DFT results

Within r²SCAN+rVV10 with HSE06 band edges, Pb on Hf's site in 1T-HfS2 (P-3m1) (remark: a charge may not be stable) is found to have an E_ZPL (electron capture, initial charge -1) of 0.94 eV, a reorganization energy for electron capture by the q = -1 defect of 0.29 eV, a mean phonon energy ħω for electron capture at q = -1 of 30 meV, a lower bound on the HR factor for electron capture at charge -1 of 9.6, a configuration-coordinate crossing-point barrier for electron capture by the -1 charge state of 0.36 eV and a 300 K emission peak width (FWHM) for capture of a CBM electron by the -1 charge state of 0.31 eV.

Within transition-state theory on r²SCAN+rVV10, the reaction O-H* + SiH3(NiPr2) → O-SiH2(NiPr2)* + H2 (first ligand exchange) on amorphous SiO2 with a surface OH density of 4.1 nm⁻² (periodic cell with a 1.45 nm² cross section) (remark: this method missed its lab check on barriers; one patch of a glass that a learned potential made) is found to have a log10(k_f/s⁻¹) at 100 °C starting from the adsorbed pre-reaction complex of -8.6, a log10(k_f/s⁻¹) at 200 °C starting from the adsorbed pre-reaction complex of -4.1, a log10(k_f/s⁻¹) at 300 °C starting from the adsorbed pre-reaction complex of -1.2 and a log10(k_f/s⁻¹) at 400 °C starting from the adsorbed pre-reaction complex of 0.8.

the reaction of Si(CH3)3(NHSiF3) with H3PO4 in aqueous solution to form Si(CH3)3(NH2) and SiF3(OP(O)(OH)2) (undissociated species, c = 1 mol/L, pure H2O as implicit solvent only) was studied in PBE0-D3(BJ)/SMD//B3LYP-D4 (remark: checked against only a few measurements), where its Δ_rG(25 °C) equals 7.9 kJ/mol.

Within harmonic transition-state theory on rev-vdW-DF2, chd* → cyclo[CH2CHCHCHCHCH]* + H* on Ru(0001) with 2.9 CH2CHCH2 nm⁻² preadsorbed (1.02 nm² cell, chd: 1,3-cyclohexadiene) (remark: this method missed its lab check on clean surfaces' barriers; any barrier to entering the layer is left out; may be too fast, as any rise to the separated fragments isn't counted) is found to have a log10 of the probability of reaction per impinging gas molecule at 300 °C, provided the layer does not block it of 0.0.

Within r²SCAN+rVV10, a 2-atom Ta cluster on monolayer MoSe2 (lowest form found, unreacted with the surface) (remark: this method missed its lab check; rests on an intact structure that is metastable against reacting with the surface; the flat form isn't level) is found to have an island binding energy per atom with respect to well-separated adatoms (> 0 if bound) of 0.99 eV, an energy cost of splitting off one atom as an isolated adatom of 1.99 eV, an excess energy per atom relative to the bulk metal of 4.81 eV and a per-atom atomization energy of the supported cluster, to free atoms and the bare surface of 3.50 eV.

the loss of one H atom from adsorbed CH3CHCH2 to the Al/Ru-terminated RuAl(110) surface, leaving CH3CHCH* and H* was studied in optB88-vdW//rev-vdW-DF2 (remark: the same calculation in rev-vdW-DF2 missed its lab check), where its E_TS − E_IS, with the adsorbed reactant as initial state equals 0.29 eV and its apparent activation barrier, referenced to the gas-phase reactant equals -0.98 eV.

the reaction HfCp(NH)Cl3* → HfCp(NH)Cl2* + Cl* on Hf/N-terminated HfN(100) was studied in optB88-vdW//rev-vdW-DF2 (remark: the same calculation in rev-vdW-DF2 missed its lab check; the saddle has no imaginary mode on a rigid slab), where its E_TS − E_IS, with the adsorbed reactant as initial state equals 0.59 eV.

One impact of a neutral 25 eV Ar atom on clean amorphous Al2O3 surface (incident along the normal, aimed at a point 0.1 Å from the highest Al atom, on a line that passes 0.10 Å from Al 0.5 Å below the top and 1.69 Å from O at the top, slab at 0 K, at the moment of the greatest force on the projectile) was studied in r²SCAN molecular dynamics (remark: one trajectory, not a mean; a learned potential made the glass), where its net force on the projectile equals 49.9 eV/Å, its d(projectile–nearest Al) equals 1.48 Å, its projectile depth below the topmost host atom (negative if above) equals -0.83 Å and its kinetic energy E_kin of the bombarding particle equals 6.23 eV.

Within ωB97M-V//ωB97X-D3(BJ), the gas-phase dissociative ionization e⁻ + Y(vinyl)3 → Y(vinyl)2⁺ + C2H3 + 2 e⁻ (remark: not checked against measurements) is found to have a thermochemical threshold at 0 K of 8.85 eV.

Within LAK on r²SCAN geometries, an O atom (bonded to 3 In; 3.75 Å from the defect) at interstitial H (charge -1; as a hydroxyl; nearest metals Ga at 2.4 Å, In at 2.5 Å, In at 2.7 Å, In at 2.9 Å and In at 3.0 Å) in amorphous indium gallium oxide with an atomic In:Ga ratio of 2:1 (remark: such values missed their lab check; a learned potential made the glass; the structure isn't a minimum in HSE06; it may ionize in a larger cell; metals trap two of the electrons, and in HSE06 such forms are almost never as stable as charge +1) is found to have a ¹⁷O quadrupole coupling C_Q (eQV_zz/h) of 5.28 MHz.

Within r²SCAN on r²SCAN+rVV10 geometries, a surface As atom (bonded to 2 Ga and In, and to C of the adsorbate; 0.4 Å below the adsorbate-free surface's top heavy atom) beside intact adsorbed hexafluoroacetylacetone (enol) on clean In0.5Ga0.5As(110) slab (adsorbed at a surface density of 0.69 × 10¹⁴ per cm²) (remark: the alloy is an ordered stand-in) is found to have a ground-state partial charge on As from Bader analysis of -0.35 e and a Bader charge of As with the core hole (hole charge included) of -0.48 e.

Within rev-vdW-DF2, a supported Fe_5 cluster on a single layer of MoTe2 (lowest-energy structure found, unreacted with the surface) (remark: the same calculation in r2SCAN+rVV10 missed its lab check) is found to have an excess energy per atom relative to the bulk metal of 2.09 eV and a per-atom atomization energy of the supported cluster, to free atoms and the bare surface of 2.94 eV.